First-principles data

At the r2SCAN level, La3Sn2O [Pnma] shows a heat of formation of -1.62 eV per atom.
According to r2SCAN, TiRh3Zn2 [Cmmm] has a density of 9.88 g/cm³, a decomposition energy ΔEd (compound minus competing phases) of -5 meV per atom, a cohesive energy of 4.73 eV per atom and a DOS at the Fermi level of 0.27 per eV per atom.
According to r2SCAN, CuAlTeSe [I2_12_12_1] has a magnetic moment per atom of 0.00 Bohr magnetons per atom.
At the r2SCAN level, manganese dissolved at low concentration in ZnZr8N4 [I4/m] shows a dissolution energy of manganese of -0.08 eV, an E_sol(Mn) at the solubility limit of 0.06 eV and a volume change per Mn solute atom of 1.8 Å3.